Compound  Case  Method  Remark  Result
clean rutile SnO2(110) surface  etch step HCl(g) → Cl (on 1 Sn) + H (on 1 O) (HCl splitting its H-Cl bond, starting over Sn and O), 1.29 nm² surface cell  rev-vdW-DF2//r²SCAN+rVV10  not checked against measurements; sensitive to the slab's thickness  relative energy of the product (separated reactants = 0) -2.14 eV
cleavage of BH* to B* + H* on Ir(211) with a preadsorbed F adlayer of areal density 14.6 nm⁻²  surface cell area 1.09 nm²  rev-vdW-DF2  not checked against measurements; the layer rearranges into a higher form than its reference, and a lower one may exist; an adsorbed state may be short-lived; the layer has a lower arrangement that the search missed; the products may have a lower form, or attract  reaction energy with each species adsorbed separately 1.05 eV
amorphous SiO2 surface with an OH density of 4.1 nm⁻²  reaction O-H* + Si(OH)(OtBu)3 → O-Si(OtBu)3* + H2O (Si(OH)(OtBu)3 = tris(tert-butoxy)(hydroxy)silane), 1.45 nm² supercell  ωB97M-V//r²SCAN+rVV10  not checked against measurements; one patch of a glass that a learned potential made; the slab has a lower form  energy of the adsorbed products relative to the separated reactants -1.22 eV; overall energy change of reaction from isolated reactants to isolated products -1.15 eV; energy cost of desorbing the volatile by-product 0.07 eV
reaction Ti(N(CH3)2)2Cl* + Al(CH3)3Cl* → Ti(N(CH3)2)2(CH3)Cl* + Al(CH3)2Cl* on Al-terminated γ-TiAl(110)  -  optB88-vdW//rev-vdW-DF2  this method puts whole depositions too far uphill  reaction energy with each species adsorbed separately -0.40 eV
the reaction SiBr2* → SiBr* + Br* on Si-terminated tetragonal WSi2(112)  -  rev-vdW-DF2  not checked against measurements  reaction energy with each species adsorbed separately -0.30 eV
clean (0001) surface of ruthenium  reaction [C4H10O3P]H* + Hf(NEtMe)4 → [C4H10O3P]Hf(NEtMe)3* + HNEtMe (Hf(NEtMe)4 = tetrakis(ethylmethylamido)hafnium) at a full inhibitor layer of butylphosphonic acid (bound by BuPO3H2 → PC4H10O3* + ½ H2; 5.7 per nm²), less one molecule per cell,, 1.57 nm² supercell  optB88-vdW//r²SCAN+rVV10  not checked against measurements; a chelated product may be lower; a product has no bond to the surface, and might desorb; the reference layer relaxed to a lower form; the separated products may be too high  overall energy change of reaction from isolated reactants to isolated products -0.90 eV
surface step CH3C(O)CHCHCHCHCH* + O* → CH2C(O)CHCHCHCHCH* + OH* on the (110) face of molybdenum  -  optB88-vdW//rev-vdW-DF2  not checked against measurements  reaction energy with each species adsorbed separately 0.53 eV
elementary step Mo(NH2)Cl5* → Mo(NH2)Cl4* + Cl* on β-Mo2N(001) (Mo/N termination)  -  rev-vdW-DF2  this method puts whole depositions too far uphill  reaction energy with each species adsorbed separately -3.07 eV